Relaxed structures from a DFT study of the aqueous cleavage of the Ta-N bond of TaO(OH)2-NHTaO(OH)2 (a cluster model of the oxidised surface of a nitride of Ta) by HF with H3O⁺; 3 further explicit waters, its parts already together

They can include metastable forms and fragments. Learned potentials proposed many of the starting structures.

An intermediate (1 F, 15 H, 1 N, 10 O and 2 Ta atoms, charge +1, singlet), relaxed in B3LYP-D4 in a continuum of water:
29
pbc="F F F"
O -1.278 -3.15 -0.527
Ta -0.171 -1.949 0.458
O -1.469 -1.315 1.702
O 0.754 -3.284 1.501
N -0.768 -0.152 -0.753
Ta 0.338 1.746 -1.12
O 1.894 1.385 0.016
O 1.111 3.335 -1.898
O -0.71 2.456 0.261
F -0.868 1.793 -2.668
O -2.118 1.302 2.224
O 1.433 0.297 -2.366
O 1.309 -1.795 -0.898
O 1.167 -0.552 1.627
H -1.75 -0.406 1.964
H 1.524 -3.185 2.08
H -1.702 0.105 -0.422
H 0.878 3.785 -2.724
H 2.767 1.158 -0.344
H -0.928 -0.561 -1.68
H -1.257 2.074 1.002
H -3.07 1.487 2.174
H -2.209 -3.363 -0.359
H 1.081 0.117 -3.254
H -1.848 1.613 3.104
H 1.497 -0.599 -1.877
H 2.077 -2.374 -0.774
H 1.533 0.221 1.111
H 0.78 -0.19 2.44

The products' complex (1 F, 15 H, 1 N, 10 O and 2 Ta atoms, charge +1, singlet), relaxed in B3LYP-D4 in a continuum of water:
29
pbc="F F F"
O 0.283 1.391 1.178
Ta -1.25 1.239 0.28
O -0.519 0.428 -1.399
O -2.432 2.376 1.335
N -1.019 3.146 -0.973
Ta 2.068 -2.253 0.526
O 2.029 -3.938 -0.372
O 2.784 -2.899 2.188
O 2.261 -0.237 1.386
F 3.814 -1.758 -0.213
O -3.218 1.071 -1.039
O 0.257 -2.113 0.947
O -1.807 -0.522 1.032
O 1.508 -1.136 -1.267
H -0.956 0.442 -2.263
H 3.095 0.247 1.275
H -0.17 3.137 -1.545
H 2.759 -2.433 3.037
H 2.76 -4.392 -0.821
H -1.805 3.268 -1.62
H -0.985 3.99 -0.394
H -3.303 0.318 -1.648
H -3.272 2.761 1.048
H -0.572 -1.545 0.981
H -4.076 1.154 -0.593
H 1.496 0.432 1.3
H -2.641 -0.922 0.741
H 0.693 -0.523 -1.324
H 2.22 -0.728 -1.784

The reactants' complex (1 F, 15 H, 1 N, 10 O and 2 Ta atoms, charge +1, singlet), relaxed in B3LYP-D4 in a continuum of water:
29
pbc="F F F"
O 1.827 0.658 1.396
Ta 1.866 0.914 -0.599
O 2.208 2.789 -0.643
O 1.45 -1.308 -0.591
N -0.317 1.129 -0.071
Ta -1.933 -0.153 0.724
O -3.309 0.414 -0.481
O -1.162 -1.387 -0.774
O -2.317 1.168 2.006
F -1.038 -0.639 -3.07
O 1.214 0.75 -2.384
O -0.221 -0.786 1.976
O 3.681 0.304 -0.755
O -2.736 -1.697 1.523
H 2.538 3.343 0.083
H 1.761 -1.767 0.206
H -0.74 1.523 -0.919
H -1.536 -2.283 -0.764
H -3.498 -0.009 -1.333
H -0.299 1.913 0.591
H 2.678 0.428 1.801
H -1.127 -0.965 -2.105
H 0.467 -1.489 -0.652
H 0.648 -0.278 1.839
H -0.009 -1.732 2.004
H -2.241 1.956 2.557
H 4.063 -0.583 -0.682
H 0.445 0.292 -2.785
H -2.364 -2.506 1.903
